Computed values

We ran isotropic Eliashberg theory in r2SCAN on Ir5In2Sn5 (space group I4mm) and found that its superconducting transition temperature from isotropic Eliashberg theory is 0.5 K.
When La2Ni4ZnSi3 (space group P-4m2) is calculated with isotropic Eliashberg theory in r2SCAN, the superconducting transition temperature from isotropic Eliashberg theory is 0.6 K.
When MgAl (space group P4/mmm) is calculated with isotropic Eliashberg theory in r2SCAN, the superconducting transition temperature from isotropic Eliashberg theory is 0.6 K.
When indium metal (space group I4/mmm) is calculated with isotropic Eliashberg theory in r2SCAN, the superconducting transition temperature from isotropic Eliashberg theory is 4.2 K. As measured, it has a superconducting temperature of 3.4035 K (face-centred tetragonal).
We ran isotropic Eliashberg theory in PBEsol on NiZnGa (space group P42/mmc) and found that its superconducting transition temperature from isotropic Eliashberg theory is 0.0 K.
We ran isotropic Eliashberg theory in r2SCAN on YAu6Si2 (space group P4/mmm) and found that its superconducting transition temperature from isotropic Eliashberg theory is 0.8 K.
We ran isotropic Eliashberg theory in r2SCAN on BaSr2Ag4 (space group Immm) and found that its superconducting transition temperature from isotropic Eliashberg theory is 0.0 K.
We ran Eliashberg theory (on r2SCAN's linear response, with PBEsol's spin-orbit correction) on W2Si (space group I4/mcm) (spin-orbit: if heavy) and found that its superconducting transition temperature from isotropic Eliashberg theory is 2.9 K, its anisotropic Eliashberg Tc with the r2SCAN functional (incl. SOC correction, if any) is 3.0 K, its electron-phonon coupling strength is 0.60, its Allen-Dynes logarithmic average frequency ωln (r2SCAN, any SOC correction included) is 16.7 meV, its electronic heat capacity coefficient calculated with r2SCAN, after any correction for spin-orbit interaction is 6.02 mJ/(mol K²) and its clean-limit λL (r2SCAN, SOC-corrected where applicable) is 46 nm.
We ran isotropic Eliashberg theory in r2SCAN on Sc6Se2S (space group P21/c) and found that its superconducting transition temperature from isotropic Eliashberg theory is 0.0 K.
We ran isotropic Eliashberg theory in PBEsol on Y6C3Te2 (space group C2/m) and found that its superconducting transition temperature from isotropic Eliashberg theory is 0.0 K.
We ran isotropic Eliashberg theory in r2SCAN on LaYIn6 (space group P4/mmm) and found that its superconducting transition temperature from isotropic Eliashberg theory is 0.8 K.
We ran isotropic Eliashberg theory in r2SCAN on Y2CuS (space group Cmcm) and found that its superconducting transition temperature from isotropic Eliashberg theory is 0.0 K.
We ran isotropic Eliashberg theory in r2SCAN on Sc5NbN4 (space group C2/m) and found that its superconducting transition temperature from isotropic Eliashberg theory is 0.0 K.
We ran isotropic Eliashberg theory in r2SCAN on Na2Sr3Pd (space group Cmmm) and found that its superconducting transition temperature from isotropic Eliashberg theory is 0.0 K.
We ran isotropic Eliashberg theory in r2SCAN on TiGeSi (space group Cmcm) and found that its superconducting transition temperature from isotropic Eliashberg theory is 0.0 K.
We ran isotropic Eliashberg theory in r2SCAN on Ti5N2 (space group C2/c) and found that its superconducting transition temperature from isotropic Eliashberg theory is 0.2 K.
When Ti6ON (space group P-31c) is calculated with isotropic Eliashberg theory in r2SCAN, the superconducting transition temperature from isotropic Eliashberg theory is 2.6 K.
We ran isotropic Eliashberg theory in r2SCAN on Nb6Mo5Ru (space group Immm) and found that its superconducting transition temperature from isotropic Eliashberg theory is 0.0 K.
When Ba2Zn (space group I4/mmm) is calculated with isotropic Eliashberg theory in r2SCAN, the superconducting transition temperature from isotropic Eliashberg theory is 0.5 K.
We ran isotropic Eliashberg theory in r2SCAN on Zr8C4N (space group R-3m) and found that its superconducting transition temperature from isotropic Eliashberg theory is 0.0 K.